Simulation summary

Al2 As1 Ga1 P2 [P3m1], (11-20) slab, 5.9 Å slab
functional: r2SCAN
electron affinity (EA): 5.01 eV